ZrFeCl₆ (P-31c, trigonal) / HSE06 / computed min. direct gap: 3.24 eV